Calculated properties

Calculations on an O atom (bonded to 2 In and 2 Zn; 2.63 Å from the defect) at interstitial H (charge -1; as H on metal; nearest metals Zn at 1.7 Å, In at 2.0 Å, In at 3.0 Å, Zn at 3.1 Å and In at 3.5 Å) in amorphous mixed oxide of indium, gallium and zinc in the atomic proportions 5:1:3 with r²SCAN (remark: such values missed their lab check; a learned potential made the glass; usually not the lowest form at this charge) yield a nuclear quadrupole coupling constant C_Q of ¹⁷O of -3.00 MHz and an EFG tensor asymmetry of 0.58.
With HSE06 on r2SCAN geometries, we obtain for an O atom (bonded to 3 In and 1 Zn; 3.06 Å from the defect) at an O vacancy holding two H (charge 0; as two H on metals; the missing O was bonded to 2 In and 2 Zn; nearest metals In at 2.2 Å, In at 2.2 Å, Zn at 2.6 Å, Zn at 3.1 Å and In at 3.7 Å) in amorphous In-Ga-Zn oxide (In:Ga:Zn = 2:1:2) (remark: such values missed their lab check; a learned potential made the glass) a nuclear quadrupole coupling constant C_Q of ¹⁷O of -1.87 MHz.